First-principles data

compound, symmetry, case, functional, remark, top optical phonon [cm⁻¹]
tetragonal Pd₂Ga, I4/mcm, -, PET-MAD-S 1.6 (machine-learned potential), without LO-TO splitting, 272
Ni3Cu3Ga2, Pmmm, -, PET-OMat-S (machine-learned potential), without LO-TO splitting, 260
triclinic Cu₂C₃S₃, P1̄, -, PET-OMAD-S (machine-learned potential), without LO-TO splitting, 1481
tetragonal FeCo₃Ni₁₂, P4/mmm, -, EAM (force field), without LO-TO splitting, 317
monoclinic GeSbSe, C2/m, -, PET-MAD-S 1.6+D3(BJ) (machine-learned potential), without LO-TO splitting, 289
tetragonal Ag₈Fe, I4/mmm, -, SevenNet-l3i5 (machine-learned potential), not the ground state; without LO-TO splitting, 161
Cs2CAs2, I4/mmm, -, WC, without LO-TO splitting, 1091
hexagonal BaAlGe, P6̄m2, -, PET-OMAD-S (machine-learned potential), without LO-TO splitting, 337
hexagonal InSnCrH₆, P6̄m2, -, r2SCAN+rVV10, without LO-TO splitting, 1623
trigonal MgLaNi₂P₂, P3̄m1, -, SevenNet-l3i5 (machine-learned potential), without LO-TO splitting, 306
LuAu2, P6/mmm, +2.4% uniaxial strain along [0001], PET-OMat-S (machine-learned potential), without LO-TO splitting, 153
orthorhombic Ca₂SmIr, Cmcm, -, SevenNet-0 (machine-learned potential), without LO-TO splitting, 175
monoclinic VZr₅C₆, C2/m, -, PET-MAD-S 1.6 (machine-learned potential), without LO-TO splitting, 680
rhombohedral CS₁₄, R3̄m, 4.5 GPa, r2SCAN+D3(BJ), without LO-TO splitting, 1553
Ti3MoRu3Co, P4mm, -, DFT-LDA, doubtful; without LO-TO splitting, 356
Au7AgPdSn3, Imm2, -, PET-OMat-S (machine-learned potential), without LO-TO splitting, 133
tetragonal SrIr₄P₃, P4/mmm, -, PET-OMat-S (machine-learned potential), without LO-TO splitting, 400
tetragonal AgCu₂VSe₄, P4̄2m, -, DFT (PBEsol), without LO-TO splitting, 338
trigonal HfNbCSi, P3̄m1, -, PET-OMAD-S (machine-learned potential), without LO-TO splitting, 604
hexagonal Hf₃Pd₂Pb₃, P6̄2m, -, PET-MAD-S 1.6 (machine-learned potential), without LO-TO splitting, 146
tetragonal Fe₂Ru₄InGa, P4/mmm, -, SevenNet-l3i5 (machine-learned potential), without LO-TO splitting, 232
alpha-magnesium pyrovanadate, -, -, HSE06 hybrid DFT, without LO-TO splitting, 1034
Sn2PbBi2, I4/mmm, -, DFT (PBEsol), without LO-TO splitting, 141
orthorhombic Br₃F, Cmc2₁, -, DFT-LDA, without LO-TO splitting, 369